DFT results

Formula & System & Method & Remark & Lowest single-hop migration barrier [eV] \\
\hline
vanadium interstitial in amorphous Cu₅₀Ta₅₀ & relaxed from the largest voids, site-averaged & PBEsol on r2SCAN geometries & the same calculation in r2SCAN missed its lab check; a learned potential made the glass; single hops understate the barrier to diffusion & 1.07 \\